{"compound": "TiSn3S4Te4", "space_group": "C2/m", "method": "MACE-MPA-0 (machine-learned potential)", "lowest q = 0 optical phonon frequency ν_opt (minus sign if imaginary) [cm^-1]": 18.29}